Computed values

| Formula | Space group | Case | Method | Result |
|---|---|---|---|---|
| LaNiAsH2 | P-6m2 | - | r²SCAN | ρ(300 K) 38.1 uOhm cm |
| intermetallic NbNi2Ir | Pmmn, orthorhombic | wavelength: 633, thickness: 10 | r²SCAN | metric chroma (C*) 3; flat-surface solar absorptance 38 %; visible light transmittance of a 10 nm thick film 11 %; width of the spectral range with hyperbolic behavior 0.00 eV |
| K2CrCl6 | I4/mmm | - | r²SCAN+rVV10 | density 2.60 g/cm3; ΔE vs. competing phases 28 meV/atom; cohesive energy 3.25 eV atom⁻¹; DOS at the Fermi level 0.14 per eV per atom |
| K4Li3Be3(BF4)F12 | P3 | - | HSE | calculated bandgap energy 8.14 eV |
| intermetallic TiPdAu2 | Pmmn, orthorhombic | - | r²SCAN | calculated bandgap energy 0.00 eV |
| Si(CN2)2 | P-4, tetragonal | - | r²SCAN+rVV10 | average volume per atom 17.0 Å³/atom |
| francium magnesium hydride (Fr2MgH4) | C2/m, monoclinic | - | r²SCAN+rVV10 | density 4.70 g/cm3; ΔE vs. competing phases 32 meV/atom |
| KCd4P3 | P4/mmm | - | HSE | calculated direct gap Eg^dir 0.95 eV |